When the surface reaction HCOOH* → HCO* + OH* on Ir(111) precovered with 1.9 (EtCp)/nm² (surface cell area 1.61 nm²) is calculated with rev-vdW-DF2, the C–O distance in the transition state, breaking bond is 1.91 Å, the TS imaginary mode frequency with a frozen slab (absolute value) is 244 1/cm, the net Bader charge of the adsorbate at the transition state is -0.69 e and the zero-point energy contribution to the forward activation barrier is -0.02 eV.